DFT results

Crystal & Theory & C-Si distance in the transition state (breaking bond) [Å] & Magnitude of the transition state's imaginary frequency (rigid slab) [cm-1] & Net Bader charge on the adsorbate in the transition state [e] & Zero-point correction to the forward barrier [eV] \\
\hline
reaction SiC* → C* + Si* on Si-terminated Mo3Si(110) & rev-vdW-DF2 & 3.76 & 115 & -1.56 & -0.03 \\